1. ScBi2AlO6 (R3): DFT-LDA computed minimum direct band gap 3.349 eV
2. monoclinic TaMo5N6 (C2/m, no. 12): GGA-PBEsol electronic DOS in a window of about ±0.4 eV centered on the Fermi energy 0.431 states/eV per atom
3. monoclinic Al4PAs3 (Pc, no. 7), in the unit cell of Ga4PAs3: DFT-LDA (remark: doubtful) electron effective mass m* 0.31 m_e
4. InGa3AlP5 (R3m): PBEsol0 computed minimum direct band gap 2.591 eV
5. ScIn3Ga2N6 (Cm): GGA-PBEsol mean bond length between the Ga site and its 4 nearest neighbours 1.993 Å
6. Sc5GaN6 (P-6m2): GGA-PBEsol volume 13 Å3/atom
7. alpha-quartz SiO2, biaxial ε_∥ = +1.2%, (0001) plane: HSE06@PBE computed E_g 7.5 eV; vs experiment: unstrained SiO2 (quartz, P3121): band gap 9.0 eV (approximate)
8. orthorhombic Sr2ZrNbO6 (Pmm2, no. 25), in the unit cell of Sr2ZrPbO6: SCAN electronic DOS in a window of about ±0.2 eV centered on the Fermi energy 0.260 states/eV per atom
9. monoclinic LiCrS2 (C2/m, no. 12): GGA-PBEsol maximum site-projected spin moment 2.654 Bohr magnetons; vs experiment: LiCrS2 (P-3m1): ordered moment 2.26 μB (for Cr, powder neutron diffraction)
10. Zr4C3N (Pm-3m): DFT-LDA volume 12 Å3/atom
11. monoclinic Zn4S3Te (Cm, no. 8): GGA-PBE (remark: doubtful) reciprocal of the direction-averaged inverse hole effective mass 0.316 m_e
12. orthorhombic MnCo2B (Pnma, no. 62): MACE-MPA-0 (machine-learned potential) volume 10 Å3/atom
13. orthorhombic Ba2Mn2Sb3Bi (Immm, no. 71), biaxial ε_∥ = +3%, (001) plane: GGA-PBE cell length a 4.623 Å, b lattice parameter 4.697 Å, unit cell dimension c 23.80 Å, density 6.160 g/cm3, average nearest-neighbour interatomic distance 3.114 Å, smallest first-neighbour distance of antimony 2.757 Å
14. orthorhombic Hf2ZrTiO8 (Cmm2, no. 35): GGA-PBE first-shell Hf bond distance (max.) 2.107 Å
15. ZrTe5, two-dimensional structure, strained +0.8% along both in-plane axes: WC work function Φ 4.5 eV
16. monoclinic NiSbTe4 (P2/m, no. 10), uniaxial strain ∥ [100]: -0.8%: DFT-LDA volume 26 Å3/atom
17. tetragonal Cu2Co3Ni3 (P4mm, no. 99): GGA-PBEsol density 9.379 g/cm3, average nearest-neighbour interatomic distance 2.448 Å, cell length a 3.495 Å, unit cell dimension c 6.956 Å, mean bond length between the Cu site and its 12 nearest neighbours 2.468 Å
18. tetragonal BaTiO2S (P4/mmm, no. 123), at 7.5 gigapascals: PBE+U volume 16 Å3/atom
19. pyrochlore Bi2Sn2O7, biaxial ε_∥ = +4.5%, (001) plane: PET-OMat-S (machine-learned potential) strain energy E_s 44.34 meV/atom, avg. in-plane stress (+ = tension) 10.68 GPa
20. rhombohedral MnBiFe2O6 (R3, no. 146): PET-OMat-S (machine-learned potential) (remark: not the ground state; without LO-TO splitting) highest Γ-point phonon frequency 591 cm^-1
21. SnHf2SiO8 (Pm): SevenNet-0+D3(BJ) (machine-learned potential) ΔH_f -2.9 eV per atom
22. orthorhombic PdNiSi2 (Pmn21, no. 31): DFT-LDA electronic DOS in a window of about ±0.2 eV centered on the Fermi energy 0.292 states/eV per atom
23. tetragonal LaSc2S4I (P4/mmm, no. 123): PET-OMAD-S (machine-learned potential) ΔH_f -1.7 eV per atom
24. rhombohedral PbZnSSe (R3m, no. 160), in the unit cell of PbSnSSe: B3LYP computed E_g 1.4 eV
25. TaW2MoSe8 (P3m1), -3.6% biaxial strain in the (0001) plane, other dimensions held: GFN1-xTB (tight binding) computed E_g 0.0 eV
26. orthorhombic Ta5NbC6 (Cmmm, no. 65): GGA-PBE electronic DOS in a window of about ±0.4 eV centered on the Fermi energy 0.310 states/eV per atom
27. MgCd3Hg3Te7 (R3m), +1% biaxial strain in the (0001) plane: GGA-PBEsol cell length a 4.647 Å, unit cell dimension c 77.84 Å, density 6.353 g/cm3, average nearest-neighbour interatomic distance 2.819 Å, smallest first-neighbour distance of mercury 2.827 Å, first-shell Hg bond distance (max.) 2.837 Å
28. rhombohedral Ca3Mg3Gd2 (R-3m, no. 166), biaxial ε_∥ = -1.2%, (0001) plane: GGA-PBEsol cell length a 5.524 Å, unit cell dimension c 27.57 Å, density 3.471 g/cm3, average nearest-neighbour interatomic distance 3.234 Å, smallest first-neighbour distance of calcium 3.348 Å, first-shell Ca bond distance (max.) 3.797 Å
29. orthorhombic Fe3Co2Ni7 (Amm2, no. 38), uniaxial strain ∥ [001]: +2%: DFT-LDA electronic DOS in a window of about ±0.4 eV centered on the Fermi energy 0.888 states/eV per atom, spin polarization near the Fermi level -44.96 %, maximum site-projected spin moment 2.658 Bohr magnetons
30. AlSi2S6 (C222): MACE-MPA-0 (machine-learned potential) (remark: doubtful: it relaxed to a cell whose proportions differ from the given one's by over 8%) wavenumber of the lowest-lying optical phonon at the Brillouin zone centre (negative if imaginary) -71.59 cm^-1
31. monoclinic IrPtNi2Si4 (Pm, no. 6): MACE-MPA-0 (machine-learned potential) Hill shear modulus 77.44 GPa, modulus of elasticity (Hill average) 203.0 GPa, Poisson's ratio (Voigt–Reuss–Hill average) 0.311, speed of sound (longitudinal, polycrystalline) 5.478 km/s, transverse elastic wave velocity in the polycrystal 2.871 km/s, Θ_D (elastic) 400.2 K
32. monoclinic W3Mo5N8 (C2/m, no. 12), uniaxial strain ∥ [001]: -2%: PET-OMat-S (machine-learned potential) strain energy E_s 5.506 meV/atom, stress along the uniaxial loading direction (positive for tension) -9.089 GPa